the gas-phase reaction HfCp2Cl2 + Si(OH)2(OSiH3)2 → Hf(OSi(OH)(OSiH3)2)CpCl2 + CpH, second reactant: a molecular model of a geminal silanol; surface modeled: silica
functional: transition-state theory with Eckart tunneling on PBE0-D3(BJ)//ωB97X-D3(BJ)
remark: not checked against measurements
log10 of the high-pressure-limit rate constant (cm³ molecule⁻¹ s⁻¹) at 100 °C: -22.0
log10 of the high-pressure-limit rate constant (cm³ molecule⁻¹ s⁻¹) at 200 °C: -21.2
log10 of the high-pressure-limit rate constant (cm³ molecule⁻¹ s⁻¹) at 300 °C: -20.6
log10 of the high-pressure-limit rate constant (cm³ molecule⁻¹ s⁻¹) at 400 °C: -20.1

bimolecular gas-phase exchange SiH2I2 + SiH2Cl2 → SiHClI2 + SiH3Cl
functional: transition-state theory with Eckart tunneling on CCSD(T)//ωB97X-D3(BJ)
remark: not checked against measurements; its basis overbinds saddles with such heavy atoms, so the barrier is probably too low
log10 of the high-pressure-limit rate constant (cm³ molecule⁻¹ s⁻¹) at 100 °C: -40.1
log10 of the high-pressure-limit rate constant (cm³ molecule⁻¹ s⁻¹) at 200 °C: -34.7
log10 of the high-pressure-limit rate constant (cm³ molecule⁻¹ s⁻¹) at 300 °C: -31.2
log10 of the high-pressure-limit rate constant (cm³ molecule⁻¹ s⁻¹) at 400 °C: -28.8